Calculated properties

Compound, Method, Interface energy [J/m²]
"TiSi/Si (001) Schottky contact, with segregated Mo", r2SCAN meta-GGA, 1.31